ωB97M-V//PBE0-D3(BJ) run on the gas-phase reaction AlCl2(NEtMe) → AlCl(NEtMe) + Cl (remark: not checked against measurements) finished: enthalpy of bond dissociation at 298 K = 505.4 kJ/mol, Gibbs free energy change of the reaction at 298 K and 1 bar = 467 kJ/mol, Gibbs free energy change of the reaction at 500 K and 1 bar = 440 kJ/mol, Gibbs free energy change of the reaction at 700 K and 1 bar = 412 kJ/mol